DFT results

[r²SCAN] BaMgPF (P4/nmm), temp. 600 K: median phonon mean free path for heat conduction = 9.1 nm, median vg of heat-carrying phonons = 2.3 km s⁻¹, median lifetime of the phonons responsible for heat conduction = 5.1 ps
[r²SCAN] Gd3YO6 (R-3), temp. 300 K: median phonon mean free path for heat conduction = 110 nm, median vg of heat-carrying phonons = 2.7 km s⁻¹, median lifetime of the phonons responsible for heat conduction = 37 ps
[r²SCAN+U] SrFe3(PO4)3 (Imma), temp. 600 K: median phonon mean free path for heat conduction = 12 nm, median vg of heat-carrying phonons = 3.2 km s⁻¹, median lifetime of the phonons responsible for heat conduction = 3.1 ps
[r²SCAN] Tb2SnS5 (Pbam), at 300 K: median phonon mean free path for heat conduction = 29 nm, median vg of heat-carrying phonons = 2.5 km s⁻¹, median lifetime of the phonons responsible for heat conduction = 12 ps
[r²SCAN] La2TiS5 (Pnma), temp. 300 K: median phonon mean free path for heat conduction = 26 nm, median vg of heat-carrying phonons = 2.8 km s⁻¹, median lifetime of the phonons responsible for heat conduction = 8.6 ps
[r²SCAN] CuZnF4 (C2/c), temp. 300 K: median phonon mean free path for heat conduction = 9.1 nm, median vg of heat-carrying phonons = 2.2 km s⁻¹, median lifetime of the phonons responsible for heat conduction = 4.0 ps
[r²SCAN] AgPd(SO4)2 (C2/m), temp. 300 K: median phonon mean free path for heat conduction = 4.0 nm, median vg of heat-carrying phonons = 2.1 km s⁻¹, median lifetime of the phonons responsible for heat conduction = 2.0 ps
[r²SCAN] hexagonal Mn3Ge (P63/mmc), at 600 K: median phonon mean free path for heat conduction = 4.1 nm, median vg of heat-carrying phonons = 2.2 km s⁻¹, median lifetime of the phonons responsible for heat conduction = 2.0 ps
[r²SCAN] ordered NiGe0.25Si0.75 (P21/m), temp. 300 K: median phonon mean free path for heat conduction = 41 nm, median vg of heat-carrying phonons = 3.6 km s⁻¹, median lifetime of the phonons responsible for heat conduction = 9.7 ps
[r²SCAN+rVV10] ordered CdTe0.75S0.25 (Pmm2), temp. 300 K: median phonon mean free path for heat conduction = 100 nm, median vg of heat-carrying phonons = 1.6 km s⁻¹, median lifetime of the phonons responsible for heat conduction = 69 ps
[r²SCAN] chalcopyrite silver aluminium sulfide, temp. 300 K: median phonon mean free path for heat conduction = 11 nm, median vg of heat-carrying phonons = 1.7 km s⁻¹, median lifetime of the phonons responsible for heat conduction = 7.2 ps
[r²SCAN] BeAl2SiN4 (I-42m), temp. 600 K: median phonon mean free path for heat conduction = 42 nm, median vg of heat-carrying phonons = 5.9 km s⁻¹, median lifetime of the phonons responsible for heat conduction = 6.4 ps
[r²SCAN+U] MnGe(BO3)2 (R-3), temp. 300 K: median phonon mean free path for heat conduction = 44 nm, median vg of heat-carrying phonons = 4.3 km s⁻¹, median lifetime of the phonons responsible for heat conduction = 8.9 ps
[r²SCAN] IrPTe (P21/c), temp. 300 K: median phonon mean free path for heat conduction = 140 nm, median vg of heat-carrying phonons = 2.4 km s⁻¹, median lifetime of the phonons responsible for heat conduction = 60 ps
[r²SCAN] MgSi(BO3)2 (R-3), temp. 300 K: median phonon mean free path for heat conduction = 37 nm, median vg of heat-carrying phonons = 5.8 km s⁻¹, median lifetime of the phonons responsible for heat conduction = 6.1 ps
[r²SCAN] lanthanum tantalate (C2/c), temp. 300 K: median phonon mean free path for heat conduction = 12 nm, median vg of heat-carrying phonons = 2.5 km s⁻¹, median lifetime of the phonons responsible for heat conduction = 4.9 ps
[r²SCAN] BeCdSi2P4 (I-4), at 300 K: median phonon mean free path for heat conduction = 230 nm, median vg of heat-carrying phonons = 3.2 km s⁻¹, median lifetime of the phonons responsible for heat conduction = 72 ps
[r²SCAN] RuSbAs (Pmn21), temp. 600 K: median phonon mean free path for heat conduction = 26 nm, median vg of heat-carrying phonons = 2.5 km s⁻¹, median lifetime of the phonons responsible for heat conduction = 11 ps
[r²SCAN+U] SrCrF4 (I4/mcm), temp. 600 K: median phonon mean free path for heat conduction = 14 nm, median vg of heat-carrying phonons = 2.6 km s⁻¹, median lifetime of the phonons responsible for heat conduction = 5.1 ps
[r²SCAN] TaW3 (Fm-3m), at 300 K: median phonon mean free path for heat conduction = 170 nm, median vg of heat-carrying phonons = 2.5 km s⁻¹, median lifetime of the phonons responsible for heat conduction = 56 ps
[r²SCAN+U] NiMnCr2O6 (R3), at 600 K: median phonon mean free path for heat conduction = 41 nm, median vg of heat-carrying phonons = 4.4 km s⁻¹, median lifetime of the phonons responsible for heat conduction = 8.1 ps
[r²SCAN] ErSF (P4/nmm), temp. 300 K: median phonon mean free path for heat conduction = 21 nm, median vg of heat-carrying phonons = 2.7 km s⁻¹, median lifetime of the phonons responsible for heat conduction = 7.2 ps
[r²SCAN+rVV10] Ba2ScAlSe5 (Cmc21), temp. 300 K: median phonon mean free path for heat conduction = 22 nm, median vg of heat-carrying phonons = 1.8 km s⁻¹, median lifetime of the phonons responsible for heat conduction = 11 ps
[r²SCAN] Hf2ZrN4 (Cmcm), temp. 300 K: median phonon mean free path for heat conduction = 19 nm, median vg of heat-carrying phonons = 2.9 km s⁻¹, median lifetime of the phonons responsible for heat conduction = 7.0 ps
[r²SCAN] BaNdGaO4 (P212121), at 600 K: median phonon mean free path for heat conduction = 16 nm, median vg of heat-carrying phonons = 2.5 km s⁻¹, median lifetime of the phonons responsible for heat conduction = 5.1 ps
[r²SCAN] NaNd2RuO6 (P21/c), temp. 600 K: median phonon mean free path for heat conduction = 18 nm, median vg of heat-carrying phonons = 2.8 km s⁻¹, median lifetime of the phonons responsible for heat conduction = 5.0 ps
[r²SCAN] YSc2N3 (Immm), temp. 600 K: median phonon mean free path for heat conduction = 12 nm, median vg of heat-carrying phonons = 4.5 km s⁻¹, median lifetime of the phonons responsible for heat conduction = 2.1 ps
[r²SCAN] BaZn3Sn4O12 (Im-3), temp. 600 K: median phonon mean free path for heat conduction = 11 nm, median vg of heat-carrying phonons = 2.9 km s⁻¹, median lifetime of the phonons responsible for heat conduction = 3.0 ps
[r²SCAN+U] Ba2Co(AsO4)2 (P-1), temp. 600 K: median phonon mean free path for heat conduction = 9.1 nm, median vg of heat-carrying phonons = 2.2 km s⁻¹, median lifetime of the phonons responsible for heat conduction = 3.4 ps
[r²SCAN+rVV10] La3AlCrSe7 (P1), temp. 300 K: median phonon mean free path for heat conduction = 15 nm, median vg of heat-carrying phonons = 1.9 km s⁻¹, median lifetime of the phonons responsible for heat conduction = 7.1 ps
[r²SCAN] ε-bismuth(III) oxide, temp. 300 K: median phonon mean free path for heat conduction = 11 nm, median vg of heat-carrying phonons = 1.5 km s⁻¹, median lifetime of the phonons responsible for heat conduction = 8.5 ps
[r²SCAN+U] NaMnCrF6 (P321), temp. 600 K: median phonon mean free path for heat conduction = 9.4 nm, median vg of heat-carrying phonons = 2.3 km s⁻¹, median lifetime of the phonons responsible for heat conduction = 3.7 ps